First-principles data

MACE-MPA-0 (machine-learned potential) predicts that BaLa<sub>2</sub>Ru (R3m, rhombohedral) has an elastic constant C44 of 6.58 GPa, a Poisson's ratio (Hill average) of 0.326, a longitudinal speed of sound in a polycrystal of 2.423 km/s, a transverse speed of sound in a polycrystal of 1.231 km/s and an elastic Debye temperature of 120.6 K. DFT-r2SCAN gives NbPdAl (I4mm) (on the lattice of NbPdGa) a phonon-limited resistivity at 300 K of 12.6 μΩ cm. BLYP gives KI<sub>2</sub> (C2/m, monoclinic) a formation energy of -1.12 eV/atom. DFT-r2SCAN predicts that SnGe<sub>3</sub> (R3m, rhombohedral) (remark: without LO-TO splitting) has a highest zone-center phonon frequency of 278 cm-1.